DFT results

PET-OMAD-S (machine-learned potential) gives RhCu4Al5 (C2/m) (+4.5% biaxial strain in the (010) plane) an energy relative to the unstrained cell of 35.43 meV/atom and a mean in-plane stress, positive in tension of 8.248 GPa.

SevenNet-l3i5 (machine-learned potential) predicts that Pd2Pb (No. 194) (+2% biaxial strain in the (0001) plane) has an energy relative to the unstrained cell of 8.411 meV/atom and a mean in-plane stress, positive in tension of 3.468 GPa.

PET-OMAD-S (machine-learned potential) gives BaSrZrTiO6 (No. 216) (+3% uniaxial strain along [001]) an energy relative to the unstrained cell of 9.023 meV/atom and a uniaxial stress, positive in tension of 7.024 GPa.

PET-MAD-S 1.6 (machine-learned potential) predicts that SnCd4Se4Te (No. 160) (+1.6% biaxial strain in the (0001) plane) has an energy relative to the unstrained cell of 3.719 meV/atom and a mean in-plane stress, positive in tension of 1.486 GPa.

PET-OMat-S (machine-learned potential) gives triclinic CuWO4 (+1.2% biaxial strain in the (001) plane) an energy relative to the unstrained cell of 2.040 meV/atom and a mean in-plane stress, positive in tension of 2.248 GPa.

EAM (force field) predicts that W3Pd2 (No. 139) (+3% biaxial strain in the (110) plane, other dimensions held) has an energy relative to the unstrained cell of 36.24 meV/atom and a mean in-plane stress, positive in tension of 10.74 GPa.

GFN1-xTB (tight binding) gives AlGa4NP4 (No. 160) (-3% biaxial strain in the (0001) plane) an energy relative to the unstrained cell of 19.38 meV/atom and a mean in-plane stress, positive in tension of -5.314 GPa.

r2SCAN predicts that Hf4ZrTi3O4 (Cm) (+1.6% biaxial strain in the (010) plane, other dimensions held) (remark: doubtful) has an energy relative to the unstrained cell of 9.578 meV/atom.

MEAM (force field) predicts that L12 TiPt3 (Pm-3m) (-0.5% uniaxial strain along [001]) has an energy relative to the unstrained cell of 0.192 meV/atom and a uniaxial stress, positive in tension of -0.796 GPa.

EAM (force field) predicts that Ni5Ag3 (No. 69) (-3.6% uniaxial strain along [100], other dimensions held) has an energy relative to the unstrained cell of 10.58 meV/atom and a uniaxial stress, positive in tension of -7.272 GPa.

PET-OMat-S (machine-learned potential) predicts that Sc4SeTe2 (No. 166) (-1% biaxial strain in the (11-20) plane) has an energy relative to the unstrained cell of 1.872 meV/atom and a mean in-plane stress, positive in tension of -1.230 GPa.

PET-OMat-S (machine-learned potential) gives Cs2MnF5 (No. 123) (+1.5% biaxial strain in the (001) plane, other dimensions held) (remark: not the ground state) an energy relative to the unstrained cell of 1.191 meV/atom and a mean in-plane stress, positive in tension of 0.537 GPa.

MS-PBEl predicts that Cd3Hg2SSe4 (No. 160) (-1% uniaxial strain along [0001]) has an energy relative to the unstrained cell of 0.665 meV/atom and a uniaxial stress, positive in tension of -0.626 GPa.

rev-vdW-DF2 gives MoPt2Se5Te (Cm) (+0.75% uniaxial strain along [010]) an energy relative to the unstrained cell of 0.371 meV/atom and a uniaxial stress, positive in tension of 0.724 GPa.

MEAM (force field) gives Co7Al (No. 225) (+2.25% biaxial strain in the (001) plane, other dimensions held) an energy relative to the unstrained cell of 15.33 meV/atom and a mean in-plane stress, positive in tension of 8.657 GPa.

PET-OMAD-S (machine-learned potential) predicts that KNbS3 (No. 38) (-3.6% uniaxial strain along [001], other dimensions held) has an energy relative to the unstrained cell of 6.170 meV/atom and a uniaxial stress, positive in tension of -2.555 GPa.